DFT results

Q: What does DFT (PBEsol) give for the point defect Bi$_{Ti}$ in Hf$_2$TiSiO$_8$ [No. 119] (1 in 4)?
A: The substitution energy is 8.10 eV.

Task: estimate the hybrid DFT (HSE06) result for the point defect Zn$_{Al}$ (14-fold site) in LaCu$_4$Al$_8$ [No. 12] (1 in 16).
Answer: density of states within about 0.4 eV of the Fermi level 0.209 states/eV per atom

Q: What does DFT-LDA give for the (111) facet of La$_6$In$_2$N [No. 225] (11.6 Å film) (remark: doubtful: it includes the strain energy of another functional's geometry)?
A: The surface energy is 0.89 J/m².

Q: What does hybrid DFT (HSE06) give for the (10$\bar{1}$0) facet of Cs$_4$RbCuSb$_2$ [No. 166] (9.1 Å film)?
A: The ionization potential is 1.50 eV.

Task: estimate the HISS result for Si substituting for In in La2Ag4InGa3 [P-4m2] (1 in 4).
Answer: density of states within about 0.4 eV of the Fermi level 0.452 states/eV per atom

Task: estimate the DFT (r2SCAN) result for the point defect La$_{Hf}$ (4-fold site) in Hf$_3$Ge$_2$ [No. 127] (1 in 18).
Answer: lattice constant a 7.213 Å, lattice constant c 3.679 Å, mean distance from the doped site to its 4 nearest neighbours 2.915 Å and change in volume per atom 2.125 %

Task: estimate the DFT (r2SCAN) result for the point defect In$_{Ga}^{0}$ in InGa$_3$Al$_2$N$_6$ [No. 157] (36-atom cell).
Answer: calculated widest gap near the Fermi level 2.466 eV and calculated gap between filled and empty levels 2.466 eV

Q: What does DFT (PBEsol) give for the (001) facet of Co$_2$Pt [No. 141] (11.0 Å film)?
A: The surface energy is 2.37 J/m².